formula  symmetry  case  functional  remark  result
Si3CGe2  P3m1  (11-20) surface, 7.3 Å film  DFT-LDA  doubtful: it includes the strain energy of another functional's geometry  specific surface energy 0.82 J/m^2
ordered Hf0.5Zr0.5Si0.5Ge0.5O4  I-4m2, No. 119  -  DFT-LDA  -  volume 11.0 Å^3/atom